Calculated properties

compound, symmetry, case, functional, remark, result, experiment
ordered Hf0.5Ti0.5TaCr, C2/m, -, MS-PBEl, -, electronic DOS in a window of about ±0.4 eV centered on the Fermi energy 0.950 states/eV per atom, -
Ag3Zn3Al, P63/m, "neutral Zn-on-Al antisite, 28-atom cell", HISS, doubtful, electronic DOS in a window of about ±0.4 eV centered on the Fermi energy 0.185 states/eV per atom, -
WTiO5, Pmm2, -, HSE, doubtful: it includes the strain energy of another functional's geometry, ΔH_f -2.48 eV per atom, -
UCa3O6, R-3, "Sc replacing Ca, site fraction 1/12", GGA-PBEsol, -, lattice constant a 9.528 angstrom; unit cell dimension c 11.29 angstrom; average of the 6 shortest interatomic distances from the doping site 2.170 angstrom; relative change in mean atomic volume -1.405 %, -
Sn2In3PdCa3, P-62m, -, GGA-PBEsol, -, lowest zone-center optical phonon frequency (negative if imaginary) 61.93 cm^-1, -
VCaAs2O8, C2/m, "(100) surface, d_slab = 4.0 Å", r²SCAN, -, largest local spin magnetic moment μ_spin 0.108 μ_B, -
CoNiCu, P4mm, -, r²SCAN, -, lowest zone-center optical phonon frequency (negative if imaginary) 98.63 cm^-1, -
Hf4SSe3Te4, Pm, "neutral Hf vacancy (site 1 of 4), 24-atom cell, from the pure elements", SevenNet-0+D3(BJ) (machine-learned potential), -, ΔE_f 3.67 eV, -
Pd23SiIn8, I-4m2, -, HSE, -, electronic DOS in a window of about ±0.4 eV centered on the Fermi energy 0.290 states/eV per atom, -
SiO2, P212121, "Te replacing Si (site 1 of 2), site fraction 1/8", r²SCAN, -, lattice constant a 7.351 angstrom; b lattice parameter 6.621 angstrom; unit cell dimension c 7.303 angstrom; average of the 4 shortest interatomic distances from the doping site 1.946 angstrom; relative change in mean atomic volume 3.035 %, -
Ba8Te2SeSI4, Immm, -, r²SCAN, -, ΔH_f -1.95 eV per atom, -
Pb2AcNaS4, I4/mmm, -, r2SCAN+SOC, -, electron band mass 0.11 m_0, -
ordered MoVS1.5Te2.5, P3m1, "neutral vacant S site (site 2 of 3), cell size N_atoms = 36", r²SCAN, -, electronic DOS in a window of about ±0.4 eV centered on the Fermi energy 0.187 states/eV per atom; spin polarisation of the electronic states near the Fermi level 4.68 %; net μ_spin per cell 7.889 μ_B; largest local spin magnetic moment μ_spin 1.716 μ_B, -
orthorhombic SrSnO3, Pnma, "K substituting for Sr, 1 in 8", r²SCAN, -, lattice constant a 5.729 angstrom; b lattice parameter 8.097 angstrom; unit cell dimension c 5.738 angstrom; average of the 8 shortest interatomic distances from the doping site 2.822 angstrom; relative change in mean atomic volume 0.403 %, -
YFeB, P4/nmm, "(100) surface, 12.3 Å film", r²SCAN, doubtful, electronic DOS in a window of about ±0.2 eV centered on the Fermi energy 0.630 states/eV per atom; spin polarisation of the electronic states near the Fermi level -25.90 %; largest local spin magnetic moment μ_spin 1.494 μ_B, -
2H-WSe2, -, -, GFN1-xTB (tight binding), -, calculated bandgap energy 1.80 eV, "band gap 1.2 eV (2H, bulk, indirect)"